DFT results

Crystal, Functional, Remark, Thermochemical threshold at 0 K [eV]
electron-impact cracking of Co(CO)(NO) gas to Co(CO)⁺ + NO + 2e⁻, ωB97M-V//ωB97X-D3(BJ), "not checked against measurements; unsure, as CCSD(T) disagrees; spin-contaminated", 8.50